When the reaction OH* + EtSH → SEt* + H2O (EtSH = ethanethiol) on OH-terminated amorphous SiO2 (4.1 OH nm⁻²) (1.45 nm² cell, gas at 10 Pa) is calculated with transition-state theory on ωB97M-V//r²SCAN+rVV10 (remark: r2SCAN+rVV10 missed its lab check on sticking probabilities; one patch of a glass that a learned potential made; the slab has a lower form), the log10 of the net rate per site in s⁻¹ at 150 °C, ignoring competing reactions is -14.4, the log10 of the net rate per site in s⁻¹ at 250 °C, ignoring competing reactions is -11.7, the log10 of the net rate per site in s⁻¹ at 350 °C, ignoring competing reactions is -9.9 and the log10 of the net rate per site in s⁻¹ at 450 °C, ignoring competing reactions is -8.6.